cubic boron monoarsenide, gold interstitial, using elemental reference phases for the atomic chemical potentials / hybrid DFT (HSE06) (remark: a lower state may be missing; not converged with the cell's size; not checked against measurements) / E_f(q = -1, E_F = E_VBM): 9.27 eV